| Crystal | System | Functional | Remark | C_Q(¹⁷O) [MHz] |
|---|---|---|---|---|
| amorphous InGaZnO4 (cooled at 270 K/ps) | O atom (bonded to 1 In and 2 Ga; to 2 In and 2 Ga without the defect; 2.71 Å from the defect) at an O vacancy holding one H (charge -1; as H on metal; the missing O was bonded to 2 In and 2 Ga; nearest metals Ga at 2.1 Å, In at 2.4 Å, Ga at 2.4 Å, In at 2.8 Å and In at 3.2 Å) | LAK on r²SCAN geometries | such values missed their lab check; a learned potential made the glass; it may ionize in a larger cell; metals trap two of the electrons, and in HSE06 such forms are almost never as stable as charge +1; includes a lasting rearrangement of the glass | 2.86 |